Computed values

DFT (PBEsol) run on Sc3InN4 in R-3m, (11-20) surface, 6.4 Å film finished: calculated direct band gap = 1.063 eV